perovskite SrZrO3 with 1 Mg for Zr and 2 Ta for Zr in 8 formula units, lowest arrangement found, stress-free, space group P-1, pseudocubic axes a ≤ b ≤ c; PBEsol on r²SCAN+rVV10 geometries (remark: this method missed its lab check); ε∞ along a: 4.62; electronic dielectric constant ε∞ along b: 4.61; electronic (ion-clamped) permittivity along c: 4.63
perovskite SrZrO3 with 1 Bi for Sr and 1 Li for Sr in 8 formula units, lowest arrangement found, stress-free, space group Pm, pseudocubic axes a ≤ b ≤ c; DFT-PBEsol (remark: the same calculation in PBEsol on the r2SCAN+rVV10 structure missed its lab check); ε∞ along a: 4.85; electronic dielectric constant ε∞ along b: 4.80; electronic (ion-clamped) permittivity along c: 4.89
Ruddlesden-Popper form of Ba4Ti3O10, (001)-oriented film under -2% biaxial strain, space group I4/mmm, axes of the ideal Ruddlesden-Popper cell with a ≤ b; DFT (LDA) (remark: the same calculation in PBEsol on the r2SCAN+rVV10 structure missed its lab check); ε∞ along a: 6.12; electronic dielectric constant ε∞ along b: 6.12; electronic (ion-clamped) permittivity along c: 5.72
rutile TiO2 codoped with 1 La_Ti and 1 P_Ti per 16 f.u., lowest-energy arrangement identified, zero stress, space group P1, ideal rutile cell setting with a ≤ b; DFT (LDA) (remark: the same calculation in PBEsol on the r2SCAN+rVV10 structure missed its lab check; the rutile cell is partly reconstructed; the rutile cell can't hold a distortion that may lower it); ε∞ along a: 6.39; electronic dielectric constant ε∞ along b: 6.56; electronic (ion-clamped) permittivity along c: 7.25